Computed values

Task: estimate the ωB97X-D3(BJ) result for gaseous IrI(CO)3⁻ (doublet, anion of: tricarbonyliodoiridium).
Answer: largest C–Ir–I bond angle 150 deg